Simulation summary

crystal	space group	case	method	calculated band gap of the band structure used [eV]
Al15Si8SbSe8	C2	temperature: 300, carriers: holes, doping: 19	r2SCAN meta-GGA	1.43